Calculated properties

Zn_Hf near the a-HfO2/a-InGaZn4O7 interface, 5.9 Å from interface 1 in a-HfO2, coordinated by 6 O / r2SCAN (remark: one site in one model; a metastable level in HSE06; the same calculation in HSE06 missed its lab check) / transition level above valence band of amorphous InGaZn4O7 (-1/-2): 0.61 eV